DFT results

rearranged form of bare β-Si3N4(0001), one impact of a neutral 25 eV Ar atom, incident along the normal, aimed at a point 0.1 Å from the middle of the widest gap between the top atoms, on a line that passes 0.24 Å from N 1.7 Å below the top and 1.54 Å from Si 1.9 Å below the top, slab at 0 K, depths below the host's highest atom, negative above it by r2SCAN molecular dynamics (remark: one trajectory, not a mean) → depth of the projectile (at 70.8 fs) 0.84 Å, depth of the projectile (at 98.5 fs) 0.40 Å, depth of the projectile (at 135 fs) -0.62 Å, depth of the projectile (at 151.8 fs) -1.22 Å, depth of the projectile (at 167.9 fs) -1.81 Å, depth of the projectile (at 201.4 fs) -3.09 Å
Si(100)-(2×1), with one H on each dimer atom, one impact of a neutral 5 eV H atom, incident along the normal, on a line that passes 1.92 Å from Si 1.2 Å below the top and 0.14 Å from Si 2.5 Å below the top, slab at 0 K, depths below the host's highest atom, negative above it by r2SCAN molecular dynamics (remark: one trajectory, not a mean) → depth of the projectile (at 12.9 fs) 1.46 Å, depth of the projectile (at 13.2 fs) 1.47 Å, depth of the projectile (at 18 fs) 0.33 Å, depth of the projectile (at 24.4 fs) -1.37 Å, depth of the projectile (at 31.1 fs) -3.10 Å, depth of the projectile (at 35.6 fs) -4.26 Å